| Formula | Space group | Method | ΔEf per O atom (RPA) [eV] |
|---|---|---|---|
| NaMgVO4 | Cmcm | derived from the RPA on formation and cohesion (on r²SCAN's orbitals) | -4.52 |
| orthorhombic CaZrO3 | Pnma | derived from the RPA on formation and cohesion (on r²SCAN's orbitals) | -5.95 |